DFT results

compound	system	functional	remark	vertical level above valence band of amorphous HfO2 (charge +1 to 0) [eV]	relaxation energy after the vertical transition (charge +1 to 0) [eV]	vertical level above valence band of amorphous HfO2 (charge 0 to +1) [eV]	relaxation energy after the vertical transition (charge 0 to +1) [eV]	mass-weighted displacement ΔQ between the charge states (+1/0) [amu^½ Å]
interstitial O near the interface of amorphous HfO2 on amorphous Al2O3	3.2 Å into the amorphous HfO2 from interface 2, bonded to 1 Al + 1 Hf + 1 O at charge +2, bonded to 1 Al + 2 Hf at charge -2	HSE06	one site in one model; this method missed its lab check; includes rebonding	3.16	1.92	-0.10	1.35	9.3